HSE06 ΔSCF on r2SCAN geometries predicts that an O atom (neighbours Ga at 1.82 Å (which has 5 O), Zn at 1.91 Å (4 O), Zn at 2.07 Å (5 O)) in amorphous oxide with a metal composition of In:Ga:Zn = 1:3:2 (pristine structure from quench run 4) (remark: not checked against measurements; a learned potential made the glass) has an O 1s BE shift vs. mean O BE of the defect-free film of -0.88 eV.
DFT-r2SCAN predicts that a freestanding 0.94-nm-thick (10-10)-oriented thin film of Ru (No. 194) (8 atomic layers thick, outermost Ru layer on each side 0.78 Å from the subsurface layer before relaxation) (remark: magnetic here, unlike the bulk, perhaps spuriously) has a relaxed interlayer spacing d_1,2 (layers numbered from the top) of 0.673 angstrom, a relaxed interlayer spacing d_2,3 (layers numbered from the top) of 1.543 angstrom and a relaxed interlayer spacing d_3,4 (layers numbered from the top) of 0.766 angstrom.
ωB97M(2)//PBE0-D3(BJ) predicts that the gas-phase reaction RuF3 + SiH4 → RuHF2 + SiH3F (remark: not checked against measurements; the reactants first form a complex; oxidative addition wasn't searched) has a ΔH‡ (298 K), one step, relative to separated reactants of -33.4 kJ mol⁻¹.
rev-vdW-DF2//r2SCAN+rVV10 gives the reaction O-H* + Ru(EtCp)2 → O-Ru(EtCp)* + EtCpH (Ru(EtCp)2 = bis(ethylcyclopentadienyl)ruthenium) at a full inhibitor layer of bis(dimethylamino)dimethylsilane (bound by SiMe2(NMe2)2 + 2 H* → SiC4H13N* + C2H7N; 2.0 per nm²), less one molecule per cell, on OH-terminated a-WO$_3$ (4.1 OH/nm²) as a model for tungsten native oxide (simulation cell cross-section 1.46 nm²) (remark: not checked against measurements; from a constrained structure, not a true saddle; one patch of a glass that a learned potential made) a transition-state energy relative to the separated reactants of 0.96 eV, an activation barrier from the adsorbed state of 1.97 eV and a transition-state destabilization by the inhibitor (positive if raised), inhibited minus uninhibited surface at their respective best sites of 0.96 eV.
ωB97M-V//ωB97X-D3(BJ) predicts that gaseous SnMe2(NMe2)⁺ (cation of: (dimethylamido)dimethyltin) has a multiplicity of the most stable spin state of 1.
RPBE//rev-vdW-DF2 gives the reaction Ti(N(CH3)2)4* → Ti(CH3NCH2)(N(CH3)2)3* + H* on Al-terminated γ-TiAl(110) (remark: DFT didn't follow the whole path) a transition-state level on the energy profile, with the gas-phase reactant as zero of 1.93 eV.
DFT-HSE06 gives a Sn substitutional on As in monoclinic As$_2$Te$_3$ (4i Wyckoff site, 6 Te neighbours, mean distance 2.87 Å) (remark: spin-orbit coupling matters here, and is left out; a charge may not be stable; this method missed its lab check) a donor level (0/+) above E$_v$ of 0.44 eV, a donor level (0/+) below E$_c$ of 0.32 eV, an acceptor level (−/0) above E$_v$ of 0.48 eV and an acceptor level (−/0) below E$_c$ of 0.28 eV.
transition-state theory on HSE06-D3(BJ)//r2SCAN+rVV10 gives the reaction O-H* + RuCpEt(CO)2 → O-Ru(C5H5)(CO)2* + C2H6 (RuCpEt(CO)2 = dicarbonyl(cyclopentadienyl)(ethyl)ruthenium) at a full inhibitor layer of (dimethylamino)trimethylsilane (bound by SiMe3(NMe2) + H* → SiC3H9* + C2H7N; 2.8 per nm²) on amorphous SiO$_2$ with 4.1×10¹⁴ OH/cm² (A = 1.45 nm², P = 10 Pa) (remark: not checked against measurements; from a constrained structure, not a true saddle; one patch of a glass that a learned potential made; the final products' energy is unknown; the slab has a lower form; with estimated vibrations) a lg(r$_{net}$ / s⁻¹) per site, competing pathways excluded, T = 150 °C of -41.7, a lg(r$_{net}$ / s⁻¹) per site, competing pathways excluded, T = 250 °C of -34.0 and a lg(r$_{net}$ / s⁻¹) per site, competing pathways excluded, T = 350 °C of -28.7.
rev-vdW-DF2 gives CHCHCH adsorbed on the Al/Ir-terminated IrAl(110) surface a q$_{Bader}$(ads) of -0.37 e, a ΔWF on adsorption, 1.02 nm² per adsorbate of -0.40 eV and a highest harmonic wavenumber of the adsorbate of 3020 1/cm.
RPBE//rev-vdW-DF2 predicts that SiCl(CH$_3$)$_3$ adsorbed on the Co (0001) facet (remark: the same calculation in rev-vdW-DF2 missed its lab check) has an adsorption energy E$_{ads}$ (negative = bound) of 0.33 eV and a formation energy with CH$_4$(g), SiH$_4$(g), HCl(g) and H$_2$(g) as reference species of 0.42 eV.
PBEsol on HSE06 geometries gives C on Si's site (charge 0; 6.4 Å into the 4H-SiC from the interface at the C face (000-1) of 4H-SiC; nearest its centre are C at 0.0 Å, C at 1.7 Å and C at 1.7 Å) in a stack of SiO$_2$ on 4H-SiC(0001) and (000-1) (remark: atoms' shifts narrowly missed their lab check; one small model of the interface) an average initial-state C 1s BE shift due to the defect for 4 atoms 1.7 Å from its center of 0.75 eV, a defect-induced Si 2p core-level binding energy shift (initial-state approximation, mean of 10 atoms at 3.0 Å from the defect centre, lower-valued of 2 groups there) of 0.02 eV and a defect-induced Si 2p core-level binding energy shift (initial-state approximation, mean of 2 atoms at 3.0 Å from the defect centre, higher-valued of 2 groups there) of 0.06 eV.
r2SCAN on HSE06 geometries predicts that interstitial H next to interstitial O in 4H-SiC (P63mc) (4H polytype, charge 0, spin 1/2, about C1 symmetry, nucleus: C with 4 Si at 1.89 Å, 3.62 Å from the atom with the most spin) (remark: this charge is never the stable one; in a test radical the isotropic part was over 25% off the all-electron value) has an A$_{iso}$(¹³C) of 29.4 MHz and a dipolar part of the ¹³C hyperfine interaction, (A∥ − A$_{iso}$)/2 of 0.17 MHz.
r2SCAN with a full core hole gives an O atom (neighbours Ga at 1.89 Å (which has 4 O), Zn at 2.03 Å (4 O), Ga at 2.15 Å (5 O), In at 2.17 Å (5 O)) in amorphous oxide with a metal composition of In:Ga:Zn = 1:1:4 (defect-free, melt-quenched sample 3, broadened by 1 eV, energy scale aligned to the experimental peak of ZnO) (remark: not checked against measurements; a learned potential made the glass) a X-ray absorption cross-section σ at O K-edge peak 1 of 4 of 1.15 Mb, an O K-edge XAS peak cross-section (peak 2 of 4) of 0.87 Mb, an O K-edge absorption cross section at the 3rd of 4 peaks of 0.68 Mb and an O K-edge absorption cross section at the 4th of 4 peaks of 0.43 Mb.
DFT-r2SCAN predicts that O vacancy with added H near the amorphous Al$_2$O$_3$/amorphous In$_3$GaZn$_2$O$_8$ interface (5.2 angstroms inside the Al$_2$O$_3$ (amorphous) from interface 1) (remark: one site in one model; a nearby site is lower; a lower state of another sort isn't counted; a lower structure may be missing; the passivant doesn't stay bonded at the defect; includes a wider rearrangement of the stack; not checked against measurements) has an energy released on binding a free H atom, with the Fermi level at the valence-band maximum of amorphous In$_3$GaZn$_2$O$_8$ of 4.98 eV, an energy gain on capture of a free H atom (positive if bound), Fermi level at the centre of the a-In$_3$GaZn$_2$O$_8$ gap of 4.39 eV and a H binding energy with E$_F$ at the conduction band edge of a-In$_3$GaZn$_2$O$_8$ (free-atom reference, positive = bound) of 3.80 eV.
ωB97M-V//ωB97X-D3(BJ) predicts that gaseous ZrCpCl3 (name: trichloro(cyclopentadienyl)zirconium) (remark: not checked against measurements) has a vertical ionisation energy (VIE) of 9.82 eV, an adiabatic IE of 9.32 eV, a vertical electron affinity of 0.63 eV, an adiabatic electron affinity E$_{ea}$ of 1.17 eV and a negative-ion vertical detachment energy of 1.55 eV.
LAK on r2SCAN+rVV10 geometries predicts that 2H-MoTe$_2$ (space group P63/mmc) doped with 1.6×10²¹ cm⁻³ niobium occupying 12.5% of the molybdenum sites (layered bulk, periodic dopants (q = 0), undoped r2SCAN+rVV10 cell, w/o SOC) (remark: not checked against measurements) has a calculated undoped band-gap energy E$_{g0}$ of 0.942 eV.
DFT-r2SCAN gives wurtzite-structure Al$_{0.67}$Sc$_{0.33}$N with 2.08% of its cation sites occupied by La (zero stress, single Al$_{31}$Sc$_{16}$LaN$_{48}$ SQS, monodomain state) (remark: not checked against measurements) an elastic stiffness coefficient c11 (Voigt notation) of 297 GPa, an elastic stiffness coefficient c12 (Voigt notation) of 143 GPa, an elastic stiffness coefficient c13 (Voigt notation) of 129 GPa, an elastic stiffness coefficient c33 (Voigt notation) of 212 GPa and an elastic stiffness coefficient c44 (Voigt notation) of 97 GPa.
DFT-PBEsol predicts that Ir(111)-supported Mo3 cluster (putative global minimum, unreacted with the surface) (remark: the same calculation in r2SCAN+rVV10 missed its lab check) has a cluster binding energy per atom vs. separated adatoms on the surface (positive = bound) of 0.38 eV, a ΔE for detaching one adatom to infinite separation on the surface of 1.18 eV, an energy per atom above the bulk-metal reference of 0.90 eV and a mean adsorption energy per atom relative to free atoms (positive = exothermic) of 6.22 eV.
r2SCAN+rVV10 predicts that a substrate-free brookite-type TiO$_2$ film ((001) orientation, 6 cation layers) (indexing cell: 9.2 × 5.4 × 5.1 Å, adsorbates: none) (remark: the same calculation in HSE06 missed its lab check; the k-mesh can miss a band edge) has an E$_{vac}$ − E$_{VBM}$(bulk) averaged over both surfaces of 7.47 eV.
r2SCAN+rVV10 predicts that the layered Ruddlesden-Popper perovskite Sr$_5$Ti$_4$O$_{13}$ ((001) film at -3% biaxial strain, space group Ccce, the ideal Ruddlesden-Popper cell's axes a ≤ b) (remark: this method missed its lab check; r2SCAN+rVV10 missed a lab check of how strain shifts anatase's soft mode) has a soft TO mode frequency for E ∥ a of 148 1/cm, a frequency of the b-polarised soft phonon of 148 1/cm, a soft TO mode frequency for E ∥ c of 102 1/cm, a proportion of the ionic dielectric response along a arising from the soft phonon of 0.10, a soft-mode fraction of the ionic dielectric constant along b of 0.10 and a soft-mode fraction of the ionic dielectric tensor component ε$_{ion}$,cc of 0.27.
harmonic transition-state theory on rev-vdW-DF2 predicts that H abstraction from adsorbed AlH$_3$(N(CH$_3$)$_3$), giving AlH$_2$(N(CH$_3$)$_3$)* + H*, on Ni(111) (remark: this method missed its lab check on barriers; it probably has a faster way to split) has a base-10 logarithm of the forward reaction rate constant in s⁻¹ at 200 °C of 13.0, a base-10 logarithm of the forward reaction rate constant in s⁻¹ at 300 °C of 13.1, a base-10 logarithm of the forward reaction rate constant in s⁻¹ at 400 °C of 13.1, a 300 °C reverse rate constant per site at unit coverages, log10(k/s⁻¹) of 11.1 and a base-10 logarithm of the reactive sticking coefficient at 300 °C of 0.0.
detailed balance with unit sticking on rev-vdW-DF2 gives SiCl3N(C(CH3)(NCH3))(CH3) adsorbed on Si-terminated IrSi(011) (axes b < a < c) (remark: this method missed its lab check on binding energies; a lower, chelated state may have been missed) a log10 k$_{des}$(200 °C) in s⁻¹ of 5.7, a log10 k$_{des}$(300 °C) in s⁻¹ of 8.1 and a log10 k$_{des}$(400 °C) in s⁻¹ of 9.8.
ωB97M-V/SMD//B3LYP-D4 gives silicon–nitrogen bond rupture in a cluster model of polysilazane or hydrogen-rich nitride, SiH$_3$-NHSiH$_3$, through acid hydrolysis with the H$_3$O⁺ ion in aqueous media (explicit solvation by 3 further H2O, 1 mol dm⁻³ etchant, by an associative mechanism) (remark: this method missed its lab check) an E$_{elec}$(RC) rel. to isolated reactants of -25.2 kJ mol⁻¹, a ΔE$_{elec}$ of the intermediate (adduct) vs. separated reactants of -57.5 kJ mol⁻¹ and a relative electronic energy of the product complex (separated reactants set to zero) of -85.0 kJ mol⁻¹.
rev-vdW-DF2 predicts that RuF3 adsorbed on C-precovered (7.4 nm⁻²) Al-terminated RuAl(100) (lateral cell area: 1.07 nm²) (remark: the surface itself rearranges; the layer rearranges into a lower form than its reference; the layer has a lower arrangement that the search missed; the search may have missed a lower arrangement of the layer) has a q$_{Bader}$(ads) of -2.00 e, a change in work function due to adsorption of 0.17 eV and a highest harmonic wavenumber of the adsorbate of 477 1/cm.